Compound & Space group & Case & Theory & Hole effective mass (harmonic mean over directions) [m₀] \\
\hline
CsInF3 & R-3 & - & N12 & 1.561 \\
Ca3Sn2PbHg3O6Cl6 & Cm & - & HLE16 & 1.887 \\
In6TeS2Se3 & Cm & ultrathin sheet, 2 layers & r2SCAN+D3(BJ) & 4.591 \\
Rb2CdSnCl6 & R-3 & - & DFT (PBEsol) & 0.690 \\